Calculated properties

Within DFT (PBEsol), FePdAs2Se2 in P21 (5 GPa) is found to have a longest distance from Fe to its first shell of neighbours of 2.361 Å and a change in volume of -3.355 %.
FeCoAs2 in Pmn21 (-1.2% biaxial strain in the (001) plane) was studied in DFT (PBEsol), where its longest distance from Fe to its first shell of neighbours equals 2.900 Å and its strain normal to the (001) plane equals 1.118 %.
Within DFT (PBEsol), the iron nickel boride FeNiB in Fmmm ([001] axis strained uniaxially by +1.5%) is found to have a longest distance from Fe to its first shell of neighbours of 2.682 Å and a mean transverse strain of -0.510 %.
Within rev-vdW-DF2, the iron niobium selenide FeNbSe4 in P2/m (3 GPa) is found to have a longest distance from Fe to its first shell of neighbours of 2.455 Å and a change in volume of -6.298 %.